an O vacancy holding one H in amorphous In-Si oxide (In:Si = 5:1) (charge +1, with H bonded to In at 1.84 Å, In at 1.90 Å, and 2.69 Å from the nearest O) was studied in r2SCAN meta-GGA (remark: a learned potential made the glass; this method's wavenumbers just missed their lab check), where its highest H vibrational frequency in the harmonic approximation equals 1485 cm⁻¹ and its QB(H) equals -0.41 e. an O vacancy occupied by a single H atom in amorphous In-Hf-Zn-O (In:Hf:Zn = 3:1:2) (defect charge -1, Zn–H bond of 1.52 Å, H to nearest O 2.54 Å) was studied in r2SCAN meta-GGA (remark: a learned potential made the glass; this method's wavenumbers just missed their lab check), where its highest H vibrational frequency in the harmonic approximation equals 1919 cm⁻¹ and its QB(H) equals -0.37 e. Within r2SCAN meta-GGA, hydrogen interstitial (H_i) in amorphous In-Sc oxide with In:Sc = 5:1 (q = -1, H–In = 1.88 and 1.96 Å, nearest O at 2.45 Å from H) (remark: a learned potential made the glass; this method's wavenumbers just missed their lab check) is found to have a highest H vibrational frequency in the harmonic approximation of 1507 cm⁻¹ and a QB(H) of -0.46 e. Within r2SCAN meta-GGA, interstitial H in amorphous In-Sn-Zn-O with an In:Sn:Zn atomic ratio of 4:1:1 (defect charge -1, H bridging Zn and In at 1.66 and 1.85 Å respectively, H to nearest O 2.51 Å) (remark: a learned potential made the glass; this method's wavenumbers just missed their lab check) is found to have a highest H vibrational frequency in the harmonic approximation of 1803 cm⁻¹ and a QB(H) of -0.44 e. Within r2SCAN meta-GGA, hydrogen interstitial (H_i) in amorphous In-Si oxide with In:Si = 14:1 (q = -1, H–In = 1.90 and 2.34 Å, nearest O at 2.50 Å from H) (remark: a learned potential made the glass; this method's wavenumbers just missed their lab check) is found to have a highest H vibrational frequency in the harmonic approximation of 1160 cm⁻¹ and a QB(H) of -0.47 e. Within r2SCAN meta-GGA, a single H trapped at an O vacancy in amorphous In–Sn–O with an In:Sn cation ratio of 5:1 (q = +1, H–In = 1.84 and 2.27 Å, nearest O at 2.60 Å from H) (remark: a learned potential made the glass; this method's wavenumbers just missed their lab check) is found to have a highest H vibrational frequency in the harmonic approximation of 1318 cm⁻¹ and a QB(H) of -0.44 e. Within r2SCAN meta-GGA, hydrogen interstitial (H_i) in amorphous Sn-Zn oxide with Sn:Zn = 2:1 (defect charge -1, Sn–H bond of 1.68 Å, H to nearest O 2.15 Å) (remark: a learned potential made the glass; this method's wavenumbers just missed their lab check) is found to have a highest H vibrational frequency in the harmonic approximation of 1996 cm⁻¹ and a QB(H) of -0.31 e. hydrogen interstitial (H_i) in amorphous In-Ti oxide with In:Ti = 5:1 (defect charge -1, In–H bond of 1.71 Å, H to nearest O 2.27 Å) was studied in r2SCAN meta-GGA (remark: a learned potential made the glass; this method's wavenumbers just missed their lab check), where its highest H vibrational frequency in the harmonic approximation equals 1855 cm⁻¹ and its QB(H) equals -0.35 e. an O vacancy occupied by a single H atom in amorphous In-Si-Zn-O (In:Si:Zn = 3:1:2) (q = -1, H–In = 1.75 and 2.37 Å, nearest O at 2.57 Å from H) was studied in r2SCAN meta-GGA (remark: a learned potential made the glass; this method's wavenumbers just missed their lab check), where its highest H vibrational frequency in the harmonic approximation equals 1629 cm⁻¹ and its QB(H) equals -0.41 e. interstitial H in amorphous In2O3 (in cells of 150 atoms) (charge state -1, H–In bond lengths 1.92, 1.98 and 2.34 Å, nearest H–O distance 2.43 Å) was studied in r2SCAN meta-GGA (remark: a learned potential made the glass; this method's wavenumbers just missed their lab check), where its highest H vibrational frequency in the harmonic approximation equals 1386 cm⁻¹ and its QB(H) equals -0.49 e.